[scalar-relativistic ωB97M-V] neutral Mo atom interacting with a neutral Au atom in vacuum, lowest state found, E(AB) − E(A) − E(B) (remark: not checked against measurements): two-body interaction energy at 1.4 Å separation = 42.23 eV, two-body interaction energy at 1.5 Å separation = 27.45 eV, two-body interaction energy at 1.6 Å separation = 17.67 eV, two-body interaction energy at 1.8 Å separation = 6.446 eV, two-body interaction energy at 2 Å separation = 1.358 eV, two-body interaction energy at 2.2 Å separation = -0.886 eV
[HISS + one-dimensional multiphonon theory with HSE06 coupling] m-hafnia, H interstitial defect complexed with a N atom occupying an O lattice site, O site with Hf coordination number 4 and average bond distance 2.20 Å, supercell moment 1 μB for charge -1, 0 μB for charge -2, metastable atomic arrangement for charge -1 (remark: one charge is never the lowest (negative U); the pair isn't bound at some charges; one vibration describes it poorly; depends on where the coupling is taken; such values missed their lab check badly, and real capture can be far faster): direct multiphonon-emission cross section for conduction-band electron capture at room temperature, q = -1 = 6.7e-19 cm²
[RPBE//PBE0-D3(BJ)] the gas-phase reaction Al(iPr-amd)I2 → Al(CH3)I2 + CH3CH(CH3)NCNCH(CH3)CH3, iPr-amd: N,N'-diisopropylacetamidinate (remark: the same calculation in ωB97M-V missed its lab check on main-group barriers; a bond opens before this saddle, over an unknown barrier): ΔH‡ at 298 K for one step = 213.5 kJ/mol
[LAK on r²SCAN geometries] amorphous In-Ga-Zn oxide (In:Ga:Zn = 10:1:1), O atom (bonded to 2 In and 2 Zn; 3.27 Å from the defect) at interstitial H (charge -1; as H on metal; nearest metals In at 1.7 Å, In at 2.2 Å, Zn at 2.3 Å, Zn at 3.4 Å and In at 3.5 Å) (remark: such values missed their lab check; a learned potential made the glass; usually not the lowest form at this charge; includes a lasting rearrangement of the glass): ¹⁷O QCC (C_Q) = -1.50 MHz
[HSE06 on r²SCAN geometries] amorphous InGaZnO₄ generated with a cooling rate of 3 K/ps, In atom (bonded to 6 O at 2.09 to 2.31 Å), pristine, quenched model 4 (remark: such values missed their lab check, which had only other elements; a learned potential made the glass): ¹¹⁵In C_Q = 132 MHz
[r²SCAN+rVV10] Nb(OEt)5 adsorbed on α-cristobalite SiO2(101) with 4.9 single silanols per nm², molecular adsorption, coverage 0.61 nm⁻²: total Bader charge summed over the adsorbate atoms, net of nuclear charge = 0.04 e, VL shift upon adsorption = -0.27 eV
[ωB97X-D3(BJ)] gaseous ZrCl2(NMe2)⁻, singlet, anion of: dichloro(dimethylamido)zirconium: Hirshfeld charge on Zr = 0.02 e, Hirshfeld (stockholder) charge of each Cl atom = -0.35 e, dimethylamido ligand charge (Hirshfeld) = -0.32 e
[RPBE ΔSCF on r²SCAN+rVV10 geometries] bare W(110), C atom (bonded to 2 O, and to 2 W of the surface) of intact adsorbed CO2, coverage 0.88 per nm² (remark: not checked against measurements; at best metastable, as a reacted form is lower): carbon 1s core-electron binding energy shift (ΔCEBE) from C bonded to 2 O in gaseous CO₂, after addition of the work function of the surface without adsorbate = -6.73 eV
[r²SCAN+rVV10] (3-aminopropyl)triethoxysilane adsorbed on bare RuO2(110), coverage 0.85 per nm², intact (remark: the slab's magnetism is unchecked; the slab's magnetism is probably much exaggerated; at best metastable, as a reacted form is lower in r2SCAN+rVV10): slab deformation energy = 0.24 eV, adsorbate distortion energy = 0.80 eV, interaction energy of the deformed adsorbate and surface = -5.03 eV, nonlocal correlation contribution to the adsorption energy (dispersion) = -1.23 eV
[transition-state theory on optB88-vdW//r²SCAN+rVV10 (no better than guessing on published processes)] bare Mo(110) vs. a-SiO₂ (4.1 OH/nm²), initial uptake of trimethylindium with no inhibitor, partial pressure of the precursor: 10 Pa (remark: r2SCAN+rVV10 missed its lab check on sticking probabilities; first steps on ideal surfaces, not a film's selectivity; one patch of a glass that a learned potential made; the slab has a lower form; this approach missed its lab check on selectivity; uptake on Mo(110) may be too high): log10 of the uptake rate ratio of Mo(110) to SiO₂ at 150 °C = 0.0, log10 of the uptake rate ratio of Mo(110) to SiO₂ at 250 °C = 0.0, log10 of the uptake rate ratio of Mo(110) to SiO₂ at 350 °C = 0.2
[a collision-limit estimate on ωB97M(2)//PBE0-D3(BJ)] gas-phase reaction InH2Br → InH2 + Br (remark: not checked against measurements): upper limit of log10 k∞ (k∞ in s⁻¹) at 200 °C = -23.8, upper limit of log10 k∞ (k∞ in s⁻¹) at 300 °C = -16.9, upper limit of log10 k∞ (k∞ in s⁻¹) at 400 °C = -12.0
[r²SCAN-D4//rev-vdW-DF2] solid C3H12BN (SMILES [BH3-][N+](C)(C)C), molecular crystal, SG R3m, 1 f.u./primitive cell (remark: the same calculation in rev-vdW-DF2 missed its lab check on differences between like compounds; melting and decomposition are ignored): log10 of the vapor pressure in Pa at 0 °C = 1.6, log10 of the vapor pressure in Pa at 25 °C = 2.6, log10 of the vapor pressure in Pa at 50 °C = 3.5, log10 of the vapor pressure in Pa at 100 °C = 4.8, temperature at which the vapour pressure of the solid reaches 1 Torr = 285 K
[DFT-HSE06] Lu+Nb co-substituted HfO₂ with the tetragonal P42/nmc structure (cation-site fractions: 6.25% Lu, 6.25% Nb), σ = 0, single SQS configuration, Hf₂₈Lu₂Nb₂O₆₄ (remark: not checked against measurements; the tetragonal cell is distorted, and is tetragonal only on average): calculated bandgap energy (counting any defect levels) = 5.0 eV
[RPBE//r²SCAN+rVV10] GaN(0001) surface with 3/4 ML OH and 1/4 ML H₂O atop Ga, after substitution of F for 8.6 OH per nm², in-plane supercell area: 1.05 nm2 (remark: the polar slab has an unscreened field; the starting surface has a lower form): ΔE_vac vs. the unmodified surface (referenced to the potential deep in the slab) = 1.66 eV
[r²SCAN with HSE06 band edges] silicon, Sr at a substitutional site (remark: not converged with the cell's size; a charge may not be stable): (+/2+) thermodynamic transition level above the valence band edge = 0.05 eV, (+/2+) thermodynamic transition level below the conduction band edge = 1.09 eV, (0/+) thermodynamic transition level above the valence band edge = 0.57 eV, (0/+) thermodynamic transition level below the conduction band edge = 0.57 eV, (−/0) thermodynamic transition level above the valence band edge = 0.81 eV, (−/0) thermodynamic transition level below the conduction band edge = 0.33 eV; vs measured: Si (Fd-3m): defect level below the conduction band = 0.28 eV (for Sr, donor), defect level below the conduction band = 0.62 eV (for Sr, donor)
[optB88-vdW//r²SCAN+rVV10] amorphous Al₂O₃ with 7.2×10¹⁴ OH/cm², reaction PhPO3H2 → C6H6O3P* + H* (by O-H scission; PhPO3H2 = phenylphosphonic acid), 1.11 nm² periodic slab model (remark: not checked against measurements; one patch of a glass that a learned potential made; other bonds change too; the slab has a lower form): ΔE_rxn (separated reactants → adsorbed products, surface annealed) = -2.49 eV
[B2GP-PLYP-D3(BJ)//ωB97X-D3(BJ)] dissociative electron capture by SiCl(OH) in the gas phase giving SiCl + OH⁻ (remark: not checked against measurements): thermochemical reaction threshold ΔE(0 K) = 3.52 eV
[DFT-r2SCAN] amorphous phase of In-Ga-Zn-O with 1:1:4 cation stoichiometry, In atom (with a share of the trapped electrons; neighbours O at 2.10, 2.33 and 2.34 Å; nearest metal Zn at 3.21 Å; 2.38 Å from the defect) at interstitial H (charge -1; as a hydroxyl; nearest metals In at 2.4 Å, Zn at 2.5 Å, In at 2.6 Å, Zn at 2.6 Å and Ga at 3.5 Å) (remark: such values missed their lab check, which had only other elements; a learned potential made the glass; it may ionize in a larger cell; metals trap two of the electrons, and in HSE06 such forms are almost never as stable as charge +1): ¹¹⁵In C_Q = -303 MHz, EFG asymmetry parameter η = 0.65
[r²SCAN ΔSCF on r²SCAN+rVV10 geometries] clean Mo(110) surface, N atom (bonded to 2 C and Si, and to Mo of the surface) of intact adsorbed SiH3(NiPr2), adsorbed at an areal density of 0.89/nm² (remark: its lab check passed, but had no case like this; at best metastable, as a reacted form is lower): N 1s binding energy (referenced to the Fermi level, calibrated to one measured line) = 398.64 eV
[r²SCAN+rVV10] amorphous Si₃N₄ with NH₂ and NH (rearranged, 0.9 NH₂/nm² replaced by Cl), in-plane supercell area: 1.16 nm2 (remark: from a provisional projection; one patch of a glass that a learned potential made): initial-state average ICOHP of the back bonds to N left unbroken, for surface Si that gains 1 added Cl neighbours = -7.95 eV, ICOHP_avg,after of retained Si–N back bonds for surface Si coordinated by 1 added Cl = -8.09 eV
[ωB97M-V/SMD//B3LYP-D4] aqueous cleavage of the Ge-Ge bond of Ge(OH)2-Ge on an edge of a ten-atom cage cut from germanium and capped with H, as on a (100) face (a cluster model of germanium) by HF, 3 added explicit waters, c(etchant) = 1 mol/L, along the associative path (remark: this method missed its lab check; ωB97M-V's barriers for Ge and SiGe are far above those from measured etch rates): gas-phase electronic component of the free-energy barrier at 25 °C = 49.2 kJ/mol, continuum solvation contribution to the Gibbs energy of activation at 25 °C = 14.7 kJ/mol, vibrational zero-point term in the activation Gibbs energy at T = 25 °C = 5.5 kJ/mol, ΔH‡_thermal (25 °C, excl. ZPE) = 0.5 kJ/mol, −TΔS‡ at 25 °C = 52.0 kJ/mol
[rev-vdW-DF2] interstitial nitrogen just below the aluminum-terminated (001) surface of θ-phase CuAl₂, 1.4 N nm⁻², minimum-energy subsurface site no deeper than 2.15 Å: lowest of the three vibrational frequencies of N (host atoms fixed) = 375 1/cm, middle of the three vibrational frequencies of N (host atoms fixed) = 573 1/cm, highest of the three vibrational frequencies of N (host atoms fixed) = 661 1/cm
[DD-r²SCAN] ordered Hf₀.₅Zr₀.₅O₂ in Pc, Pt atom occupying a Hf lattice site, spin state with total moment 1 μB for defect charge +1 and 0 μB for defect charge 0 (remark: such values missed their lab check): ΔE_rel at q = +1, initial geometry q = 0 = 0.99 eV, S_HR in charge state +1, from the geometry of charge state 0 = 27, 1D effective phonon energy ħΩ, charge +1, +1/0 CCD = 29 meV, ΔE_rel at q = 0, initial geometry q = +1 = 1.07 eV, S_HR in charge state 0, from the geometry of charge state +1 = 28, 1D effective phonon energy ħΩ, charge 0, +1/0 CCD = 32 meV
[rev-vdW-DF2] surface reaction CHCHCHCHC* + O* ⟶ CCHCHCHC* + OH* on the Ru(101̄5) slab (remark: this method missed its lab check): activation barrier with respect to the separately adsorbed reactants = 1.43 eV
[DFT-r2SCAN] cubic SrTiO3 in Pm-3m, Cr on Sr's site: unpaired electron count at charge +4 = 0.0, unpaired electron count at charge +3 = 1, unpaired electron count at charge +1 = 3, unpaired electron count at charge 0 = 4, μ_Cr in the PAW sphere at defect charge state q = +3 = 1.06 μB, μ_Cr in the PAW sphere at defect charge state q = +1 = 2.63 μB
[HSE06 on r²SCAN+rVV10 geometries] α-In₂Se₃-structured Ga₂S₃ single layer, at +1% biaxial strain, in a form with sixfold metals and the middle anion centred (AbCaB), on the polar form's lattice (remark: not checked against measurements): energy measured from that of the polar configuration = 538.55 meV per 5-atom cell
[r²SCAN+rVV10] polar orthorhombic (Pca21) Hf0.5Zr0.5O2 with Mg on 6.25% of the cation sites and compensating vacancies on 3.12% of the O sites, stress-free, one quasi-random Hf15Zr15Mg2O62 cell, uniform polarization reversal with oxygen crossing the cation planes, through Pbcm: saddle-point volume per cation site = 32.85 Å^3, calculated bandgap energy (at the transition state) = 3.8 eV
[r²SCAN+rVV10] initially bare InP(110), after adsorbing 5.4 F per nm², 1.47 nm² cell (remark: a rebuilt layer, which a real surface needn't reach): mean q_Bader(P) before modification, lifted surface P bonded to 6 added F atoms = -0.82 e, mean Bader charge on the modified surface, lifted P bonded to 6 added F = 4.02 e
[PBEsol (partly with r²SCAN force constants) + T-matrix and Boltzmann transport] MgO in Fm-3m, F on O's site, charge +1, no free-carrier scattering, 1e20 defects/cm³, 300 K, relaxation-time approximation (remark: the same calculation in r2SCAN missed its lab check on dopants that give free carriers; the defect's scattering is probably a little low): upper cutoff frequency for 50% of the cumulative phonon thermal conductivity = 6.1 THz, MFP at the 50% point of the phonon thermal conductivity accumulation function = 35 nm
[r²SCAN ΔSCF] amorphous phase of In-Ga-Zn-O with 4:2:3 cation stoichiometry, O atom (neighbours Ga at 1.93 Å (which has 5 O), Zn at 1.93 Å (4 O), In at 2.13 Å (5 O); 3.11 Å from the defect) at an O vacancy holding two H (charge 0; as two H on metals; the missing O was bonded to 4 In; nearest metals In at 2.1 Å, In at 2.2 Å, In at 2.6 Å, In at 2.6 Å and In at 3.3 Å) (remark: not checked against measurements; a learned potential made the glass): O 1s XPS binding energy shift vs. the mean over O atoms in the defect-free film = -0.69 eV
[ωB97M-V//r²SCAN+rVV10] amorphous TiO₂ with 4.1×10¹⁴ OH/cm², reaction Hf(OiPr)4 → Hf(OiPr)3* + OiPr* (Hf(OiPr)4 = tetraisopropoxohafnium), 1.46 nm² periodic slab model (remark: not checked against measurements; one patch of a glass that a learned potential made): energy of the adsorbed products relative to the separated reactants = -2.41 eV
[RPBE on r²SCAN geometries] copper in Fm3̄m, Hf substituting for Cu at the unstable stacking fault for 1/6[112̄] slip on (111) (remark: not checked against measurements): segregation energy at the site closest to the fault plane (negative = bound) = -0.100 eV